Computed values

PBEsol predicts that a periodic (110) heterostructure of alternating SrZrO3 and BaZrO3 perovskite layers (period of 1 + 1 cation planes, relaxed to zero stress) (remark: not checked against measurements) has a relative energy ΔE referenced to 0.5 perovskite SrZrO3 and 0.5 perovskite BaZrO3 of 50.6 meV per formula unit.